DFT results

When HF on TiN(111) covered by a full layer of O at the positions the next N atoms would take (coverage 1.08 × 10¹⁴ cm⁻², molecular state) is calculated with r²SCAN+rVV10 (remark: an idealized termination), the shortest hydrogen bond (F-H···O, from the adsorbate's H to the acceptor) is 1.76 Å and the largest change in F-H bond length on adsorption is 0.012 Å.
When HBr adsorbate on a dried a-SiO2 slab with strained, exposed Si and 1.4 free OH groups/nm² (coverage 0.69 × 10¹⁴ cm⁻², molecular state) is calculated with r²SCAN+rVV10 (remark: one small patch, and a learned potential made the glass; the surface is metastable, as it has a lower form), the shortest hydrogen bond (Br-H···O, from the adsorbate's H to the acceptor) is 1.62 Å and the largest change in Br-H bond length on adsorption is 0.060 Å.
When HNMe2 adsorbed on hydroxylated α-Al2O3(0001), with 15.3 bridging OH per nm² (coverage 0.73 × 10¹⁴ cm⁻², molecular state) is calculated with r²SCAN+rVV10, the shortest hydrogen bond (O-H···N, from the surface's H to the acceptor) is 1.89 Å.
When benzotriazole adsorbed on amorphous Si3N4 with 4.3 NH2 and 4.3 NH per nm² (coverage 0.86 per nm², intact) is calculated with r²SCAN+rVV10 (remark: one small patch, and a learned potential made the glass; the surface is metastable, as it has a lower form), the shortest hydrogen bond (N-H···N, from the adsorbate's H to the acceptor) is 1.78 Å, the largest change in N-H bond length on adsorption is 0.045 Å and the largest change in N-N bond length on adsorption is -0.014 Å.
We ran r²SCAN+rVV10 on Cr(CO)6 adsorbed on Si(100)-(2×1) with one OH and one H per dimer, all OH on the same side of the row (coverage 0.85 × 10¹⁴ cm⁻², molecular state) (remark: the clean slab may have lower forms) and found that its shortest hydrogen bond (O-H···O, from the surface's H to the acceptor) is 2.23 Å.
When O3 on GaN(0001) with the top Ga atoms 75% OH- and 25% H2O-covered (coverage 0.95 × 10¹⁴ cm⁻², molecular state) is calculated with r²SCAN+rVV10 (remark: the slab has an unscreened polarization field; the surface is metastable, as it has a lower form), the shortest hydrogen bond (O-H···O, from the surface's H to the acceptor) is 2.08 Å and the largest change in O-O bond length on adsorption is 0.007 Å.
We ran r²SCAN+rVV10 on NH3 adsorbed on AlN(0001), with NH2 on three in four of the top Al atoms and NH3 on the rest (coverage 1.00 × 10¹⁴ cm⁻², molecular state) (remark: the slab has an unscreened polarization field) and found that its shortest hydrogen bond (N-H···N, from the surface's H to the acceptor) is 2.38 Å and its largest change in N-H bond length on adsorption is 0.000 Å.
When MeOH adsorbed on Ge(100)-(2×1), with one Cl on each dimer atom (coverage 0.78 per nm², intact) is calculated with r²SCAN+rVV10, the shortest hydrogen bond (O-H···Cl, from the adsorbate's H to the acceptor) is 2.55 Å, the largest change in C-O bond length on adsorption is 0.015 Å, the largest change in C-H bond length on adsorption is -0.010 Å and the largest change in O-H bond length on adsorption is 0.005 Å.
When acetylacetone (enol) adsorbed on Si0.5Ge0.5(100), with OH on each dimer's Si and H on its Ge, on alternate sides of the row (coverage 0.82 per nm², intact) is calculated with r²SCAN+rVV10 (remark: one random arrangement of the alloy; at best metastable, as a reacted form is lower in r2SCAN+rVV10), the shortest hydrogen bond (O-H···O, from the surface's H to the acceptor) is 1.71 Å, the largest change in C-O bond length on adsorption is 0.013 Å and the largest change in C-C bond length on adsorption is -0.011 Å.
When hexafluoroacetylacetone (enol) adsorbed on hydroxylated anatase TiO2(001), with 4.7 terminal OH per nm² (coverage 0.78 × 10¹⁴ cm⁻², molecular state) is calculated with r²SCAN+rVV10 (remark: the real surface's reconstruction is left out), the shortest hydrogen bond (O-H···O, from the surface's H to the acceptor) is 1.81 Å and the largest change in O-H bond length on adsorption is -0.019 Å.